harmonic transition-state theory on rev-vdW-DF2 predicts that the reaction cod* + O* → cyclo[CH<sub>2</sub>CH<sub>2</sub>CHCHCH<sub>2</sub>CHCHCH]* + OH* on Ir(100) (cod: 1,5-cyclooctadiene) (remark: this method missed its lab check on barriers) has a log10 of the forward rate coefficient in s⁻¹ per surface site at 200 °C, for unit coverages of the reactants of 3.4, a log10 of the forward rate coefficient in s⁻¹ per surface site at 300 °C, for unit coverages of the reactants of 5.0, a log10 of the forward rate coefficient in s⁻¹ per surface site at 400 °C, for unit coverages of the reactants of 6.1 and a log10 of the backward rate constant in site⁻¹ s⁻¹ at 300 °C and unit coverages of -0.8. harmonic transition-state theory on rev-vdW-DF2 gives CH<sub>3</sub>CH(CH<sub>3</sub>)OH* → CH<sub>3</sub>CH(CH<sub>2</sub>)OH* + H* on Mo(110) precovered with 2.9 (CH<sub>3</sub>)<sub>3</sub>CN/nm² (1.75 nm² cell) (remark: this method missed its lab check on clean surfaces' barriers; may be too fast, as any rise to the separated fragments isn't counted) a lg(k<sub>fwd</sub>/s⁻¹) at 200 °C of 5.0, a lg(k<sub>fwd</sub>/s⁻¹) at 300 °C of 6.2, a lg(k<sub>fwd</sub>/s⁻¹) at 400 °C of 7.0 and a log₁₀ of the reaction probability per gas-surface collision at 300 °C, without blocking by the layer of -7.1. harmonic transition-state theory on rev-vdW-DF2 gives Rh(cyclo-CCHCHCHCH)* → Rh* + cyclo-CCHCHCHCH* on Rh(100) (remark: this method missed its lab check on barriers; an adsorbate's ring lies on the surface, and has nearly left its metal; the saddle has no imaginary mode on a rigid slab) a lg(k<sub>fwd</sub>/s⁻¹) at 200 °C of 6.7, a lg(k<sub>fwd</sub>/s⁻¹) at 300 °C of 7.7 and a lg(k<sub>fwd</sub>/s⁻¹) at 400 °C of 8.5. harmonic transition-state theory on optB88-vdW//rev-vdW-DF2 gives the Ru(0001) surface step N<sub>2</sub>H<sub>4</sub>(a) → NH<sub>2</sub>NH(a) + H(a) (1.9 MeCp/nm² preadsorbed) (1.59 nm² cell) (remark: the same calculation in rev-vdW-DF2 missed its lab check on clean surfaces' barriers) a lg(k<sub>fwd</sub>/s⁻¹) at 200 °C of 7.0, a lg(k<sub>fwd</sub>/s⁻¹) at 300 °C of 8.0, a lg(k<sub>fwd</sub>/s⁻¹) at 400 °C of 8.7 and a log10 of the backward rate constant in site⁻¹ s⁻¹ at 300 °C and unit coverages of 0.8.